According to HSE06+D3(BJ), ordered PtS$_{0.5}$Se$_{1.5}$ (space group P2$_1$/m, no. 11) has a calculated electronic band gap of 0.27 eV.
At the PET-OMAD-S (machine-learned potential) level, the (110) surface of Zr6C2N (space group P42/mnm) (7.7 Å film) shows a surface energy γ of 1.97 J m-2.
According to DFT-HSE06, In substituting for Au in Sr2Au2Bi (space group P4/mbm) (1 in 12) (remark: doubtful: it includes the strain energy of another functional's geometry) has a substitution energy E$_{sub}$ of 0.62 eV.
According to PET-OMat-S (machine-learned potential), a neutral Mg interstitial in Mg2CdZnS4 (space group P3m1) (48-atom cell, from the pure elements) has an energy of formation of 1.11 eV.
At the DFT-PBEsol level, the point defect Ga$_\text{Mg}$ in CaMgTi$_2$O$_6$ (space group R3, no. 146) (1 in 4) shows a substitution energy E$_{sub}$ of 3.44 eV.
According to DD-r²SCANH, a neutral U vacancy in alpha-UO3 (space group P-3m1) (36-atom cell) has a calculated HOMO-LUMO gap of 2.172 eV, a total spin moment m$_s$ of the cell of 6 Bohr magnetons and a largest atomic spin magnetic moment of 0.652 Bohr magnetons.
At the DFT-PBEsol level, Ba$_2$YbB$_2$O$_6$Cl (space group P2$_1$/m, no. 11) shows a mean density of states in a window of roughly ±0.4 eV centred on E$_F$ of 1.373 states/eV per atom.
At the DFT-PBEsol level, the point defect Se$_\text{S}$ (site 3 of 3) in La$_3$CuSiS$_7$ (space group P6$_3$, no. 173) (1 in 28) shows a substitution energy E$_{sub}$ of 0.52 eV.
At the HISS level, the (100) surface of TaAlB (space group Cmcm) (4.9 Å film) shows an electron work function of 4.87 eV.
At the r²SCAN+rVV10 level, the (100) face of CrRu$_3$ (space group Pmmn, no. 59) (8.4 Å film) shows an electron work function of 4.85 eV.
At the DFT-HSE06 level, the (10$\bar{1}$0) face of Pd$_2$NiSb$_6$ (space group P$\bar{3}$1m, no. 162) (17.2 Å film) (remark: doubtful: it includes the strain energy of another functional's geometry) shows a surface energy γ of 0.73 J m-2.
At the DFT-r2SCAN level, a (010) slab of Cs$_2$Se (about 10 Å thick, with Rb for the outermost Cs) shows an EA of 0.90 eV.
At the r²SCAN+D3(BJ) level, the neutral point defect Pt$_\text{B}$ in ordered Sr$_{0.5}$Ca$_{0.5}$Pt$_4$B (space group P$\bar{3}$1m, no. 162) (36-atom cell, from the pure elements) shows an energy of formation of 3.63 eV.
At the DFT-r2SCAN level, the (100) face of YIr$_2$P$_2$ (space group P4/nmm, no. 129) (6.1 Å film) shows a mean density of states in a window of roughly ±0.2 eV centred on E$_F$ of 0.486 states/eV per atom.
According to optPBE-vdW, the (001) face of YNiGe$_2$ (space group Cmcm, no. 63) (8.3 Å film) has a mean density of states in a window of roughly ±0.2 eV centred on E$_F$ of 0.476 states/eV per atom.
According to HSE06+D3(BJ), the neutral point defect V$_\text{P}$ (site 3 of 3) in AsP$_3$ (space group R3m, no. 160) (64-atom cell) has a mean density of states in a window of roughly ±0.4 eV centred on E$_F$ of 0.112 states/eV per atom.